First-principles data

According to HSE06 on r²SCAN+rVV10 geometries, polar orthorhombic (Pca21) HfO2 ((011) film at +2% biaxial strain, uniform polarization reversal through the tetragonal structure) (remark: the tetragonal structure is distorted) has a theoretical band gap (at the transition state) of 6.27 eV.

At the ωB97M-V//ωB97X-D3(BJ) level, the gas-phase dissociative electron attachment e⁻ + InH2(OSiMe3) → InH2 + OSiMe3⁻ (remark: not checked against measurements) shows a thermochemical threshold energy at 0 K of 1.22 eV.